Computed values

1. gaseous FeH2(CO)2⁻, doublet, anion of: dicarbonyldihydridoiron: PBE0-D3(BJ)//ωB97X-D3(BJ) E_el(quartet) − E_el(doublet) 0.40 eV
2. diamond cubic elemental silicon [Fd3̄m, No. 227], O in an interstitial position next to C at a substitutional site (Oᵢ–C_Si), charge 0, Cs symmetry, local vibrational mode: the highest of 5, an asymmetric Si-O-Si stretch: r²SCAN harmonic vibrational frequency 1121 cm-1, harmonic wavenumber for a supercell of 64 lattice sites with single-k-point sampling 1130 cm-1, harmonic wavenumber after ¹⁶O → ¹⁸O isotopic substitution of the defect's oxygen 1070 cm-1